{"compound": "In2SiO5", "space_group": "Cmcm", "method": "DFT-PBEsol", "minimum optical phonon frequency ω_min at the Γ point (imaginary modes negative) [cm^-1]": -189.6, "average high-frequency dielectric constant": 4.075, "long-wavelength index of refraction (isotropic average)": 2.019}